Simulation summary

Task: estimate the HSE06 result for Ga-site Tc in GaN (charge +1, spin 1/2, about Cs symmetry, nucleus: Ga with 4 N at 1.94 to 1.97 Å, 3.28 Å from the atom with the most spin, mean of 2 alike) (remark: the isotropic part lacks core polarization).
Answer: isotropic ⁶⁹Ga hyperfine coupling a 6.24 MHz and axial ⁶⁹Ga hyperfine coupling b (A∥ = a + 2b) 1.51 MHz

Task: estimate the HSE06 result for the Ca-Cl pair (Ca_Ga–Cl_O) in beta-Ga₂O₃ (charge +1, spin 1/2, on the O site with 3 Ga at a mean 1.91 Å and the Ga site with 6 O at a mean 2.00 Å, about C1 symmetry, nucleus: Ga with 4 O at 1.83 to 1.87 Å, 4.32 Å from the atom with the most spin) (remark: the isotropic part lacks core polarization).
Answer: isotropic ⁶⁹Ga hyperfine coupling a -5.40 MHz and axial ⁶⁹Ga hyperfine coupling b (A∥ = a + 2b) 1.45 MHz